Within TPSS, InPd2Cu (Fm-3m) (remark: doubtful: it includes the strain energy of another functional's geometry) is found to have a formation energy from the elements of -0.40 eV atom⁻¹.
Within MACE-MPA-0 (machine-learned potential), TiTaMnPt (F-43m) is found to have a formation energy from the elements of -0.42 eV atom⁻¹.
Within BEEF-vdW, SrPd2Zn (R-3m) is found to have a formation energy from the elements of -0.61 eV atom⁻¹.
Ag3Zn2Al (Cmmm) was studied in r2SCAN+D3(BJ)-ATM+SOC, where its formation energy from the elements equals -0.03 eV atom⁻¹.
Within DFT (r2SCAN), Ir4NiAu (P4/mmm) is found to have a formation energy from the elements of 0.17 eV atom⁻¹.
Within MACE-MPA-0 (machine-learned potential), BaYZn4 (Immm) (remark: doubtful: it relaxed to a cell whose proportions differ from the given one's by over 8%) is found to have a formation energy from the elements of -0.23 eV atom⁻¹.
La2Ru3Pt (R-3m) was studied in SevenNet-l3i5 (machine-learned potential), where its formation energy from the elements equals -0.40 eV atom⁻¹.
Within RPA@r2SCAN, YNiAgZn (R3m) is found to have a formation energy from the elements of -0.26 eV atom⁻¹.
MgMn3STe3 (C2) was studied in hybrid DFT (HSE06) (remark: doubtful: it includes the strain energy of another functional's geometry), where its formation energy from the elements equals -0.82 eV atom⁻¹.
Within hybrid DFT (HSE06), Ti6AgSn2 (P-62m) is found to have a formation energy from the elements of -0.10 eV atom⁻¹.
WAlO4 (Cmmm) was studied in DFT (r2SCAN), where its formation energy from the elements equals -2.69 eV atom⁻¹.
Mo4Al3 (P6/mmm) was studied in hybrid DFT (HSE06), where its formation energy from the elements equals -0.11 eV atom⁻¹.